Simulation summary

compound	system	functional	remark	result
amorphous InGaZnO4	Zn atom (with a share of the trapped electrons; neighbours O at 1.96, 2.00 and 2.18 Å; nearest metal Zn at 2.55 Å; 4.4 Å from the defect) at an O vacancy holding one H (charge -1; as H on metal; the missing O was bonded to 1 In, 2 Ga and 1 Zn; nearest metals Ga at 1.8 Å, Ga at 2.1 Å, In at 2.3 Å, Zn at 2.4 Å and In at 3.7 Å)	HSE06 ΔSCF on r2SCAN geometries	not checked against measurements; a learned potential made the glass; metals trap two of the electrons, and in HSE06 such forms are almost never as stable as charge +1; without the cell's charged background, about 0.2 eV higher per unit of positive charge	core-electron binding energy shift ΔCEBE of Zn 2p from the Zn mean in the defect-free film -0.06 eV
amorphous SiO₂ with 4.1×10¹⁴ OH/cm²	reaction O-H* + LaCp3 → O-La(C5H5)2* + CpH (LaCp3 = tris(cyclopentadienyl)lanthanum), 1.45 nm² supercell	HSE06-D3(BJ)//r2SCAN+rVV10	not checked against measurements; one patch of a glass that a learned potential made; the slab has a lower form	ΔE_rxn (separated reactants → adsorbed products) -1.65 eV; ΔE_rxn (separated reactants → separated products) -1.02 eV; energy cost of desorbing the volatile by-product 0.63 eV